Sn on Ir's site in fcc Ir (space group Fm-3m) was studied in PBEsol (remark: this method missed its lab check), where its Ω_rel equals 4.8 Å^3, its formation energy sensitivity to equibiaxial tensile strain in the (111) plane, ∂E_form/∂ε equals -171 meV/% and its ∂E_form/∂ε for [100] uniaxial loading with free lateral relaxation, tensile strain positive equals -50 meV/%.
Mn_{Mg} in MgO (space group Fm-3m) (in its lowest form at each charge) was studied in r2SCAN (remark: not checked against measurements), where its trace of the relaxation volume tensor for q = +1, EF at the VBM equals 0.8 Å^3 and its relaxation volume at charge +1, Fermi level at the bottom of the conduction band equals 10.6 Å^3.
A nearest-neighbor H_{i}–O_{P} pair in cubic GaP (in its lowest form at each charge) was studied in r2SCAN (remark: not checked against measurements), where its trace of the relaxation volume tensor for q = +2, EF at the VBM equals 9.5 Å^3, its relaxation volume at charge +2, Fermi level at the bottom of the conduction band equals 3.4 Å^3, its biaxial strain coefficient of the defect formation energy ((001) plane, tensile positive), lowest value over all orientations, charge state +2, Fermi energy at the valence-band edge equals -85 meV/%, its max. slope of formation energy vs. (001) biaxial tensile strain across orientational variants of the defect, q = +2, EF = VBM equals -9 meV/%, its rate of change of the formation energy with uniaxial-stress tensile strain along [110], q = +2, Fermi energy at the valence band edge, lowest value over orientations equals -46 meV/% and its maximum strain derivative of the defect formation energy over orientations, uniaxial tension along [110], charge state +2, Fermi level at the VBM equals 27 meV/%.
Mo_{i} in 4H-SiC (space group P6_3mc) (in the lowest form on its migration path) was studied in r2SCAN (remark: a rival form or path lies close; not checked against measurements), where its trace of the relaxation volume tensor for q = +1, EF at the VBM equals 15.4 Å^3 and its relaxation volume at charge +1, Fermi level at the bottom of the conduction band equals 15.7 Å^3.
P on Si's site in Si2N2O (space group Cmc21) (in its lowest form at each charge) was studied in r2SCAN (remark: not checked against measurements), where its trace of the relaxation volume tensor for q = -1, EF at the VBM equals 8.2 Å^3, its relaxation volume at charge -1, Fermi level at the bottom of the conduction band equals -2.5 Å^3, its strain derivative of the defect formation energy, dE_f/dε, for biaxial tension in the (001) plane, q = -1, EF at the VBM equals -158 meV/% and its linear coefficient of E_f(ε) for uniaxial stress in the [100] direction, ε > 0 in tension, charge state -1, εF at the VBM equals -27 meV/%.
Li_{Ti} in hcp Ti was studied in r2SCAN (remark: the same calculation in PBEsol missed its lab check), where its Ω_rel equals -1.9 Å^3, its formation energy sensitivity to equibiaxial tensile strain in the (001) plane, ∂E_form/∂ε equals 18 meV/% and its ∂E_form/∂ε for [100] uniaxial loading with free lateral relaxation, tensile strain positive equals 6 meV/%.
Within DD-r²SCAN, C_{As} in zinc-blende AlAs (in its lowest form at each charge) (remark: not checked against measurements) is found to have a trace of the relaxation volume tensor for q = -1, EF at the VBM of -28.4 Å^3, a relaxation volume at charge -1, Fermi level at the bottom of the conduction band of -25.5 Å^3, a strain derivative of the defect formation energy, dE_f/dε, for biaxial tension in the (001) plane, q = -1, EF at the VBM of 145 meV/% and a linear coefficient of E_f(ε) for uniaxial stress in the [110] direction, ε > 0 in tension, charge state -1, εF at the VBM of 71 meV/%.
Within PBEsol, interstitial Sb in hexagonal La2O3 (space group P-3m1) (in the lowest form on its migration path) (remark: not checked against measurements) is found to have a trace of the relaxation volume tensor for q = -1, EF at the VBM of 44.1 Å^3 and a relaxation volume at charge -1, Fermi level at the bottom of the conduction band of 43.8 Å^3.
Ti_{i} in baddeleyite-type HfO2 (in its lowest form at each charge) was studied in r2SCAN (remark: not checked against measurements), where its trace of the relaxation volume tensor for q = +4, EF at the VBM equals 11.9 Å^3, its relaxation volume at charge +4, Fermi level at the bottom of the conduction band equals 15.4 Å^3, its strain derivative of the defect formation energy, dE_f/dε, for biaxial tension in the (001) plane, q = +4, EF at the VBM equals -177 meV/% and its linear coefficient of E_f(ε) for uniaxial stress in the [100] direction, ε > 0 in tension, charge state +4, εF at the VBM equals 18 meV/%.
A nearest-neighbor F_{i}–N_{O} pair in ZnGaInO4 (space group P2/m) (with its cations ordered, in its lowest form at each charge) was studied in DD-r²SCAN (remark: the pair may not be bound; not checked against measurements), where its trace of the relaxation volume tensor for q = -2, EF at the VBM equals 7.9 Å^3, its relaxation volume at charge -2, Fermi level at the bottom of the conduction band equals 0.5 Å^3, its strain derivative of the defect formation energy, dE_f/dε, for biaxial tension in the (001) plane, q = -2, EF at the VBM equals -246 meV/% and its linear coefficient of E_f(ε) for uniaxial stress in the [100] direction, ε > 0 in tension, charge state -2, εF at the VBM equals -46 meV/%.
Within r2SCAN, H bound to the N vacancy in Ti2CN (space group I4_1/amd) (H next to 6 Ti) (remark: rough, from a coarse k-mesh) is found to have an Ω_rel of 1.3 Å^3.
Within PBEsol, Ga_{i} in wurtzite AlN (in the lowest form on its migration path) (remark: a rival form or path lies close; not checked against measurements) is found to have a trace of the relaxation volume tensor for q = +3, EF at the VBM of 11.9 Å^3 and a relaxation volume at charge +3, Fermi level at the bottom of the conduction band of 31.7 Å^3.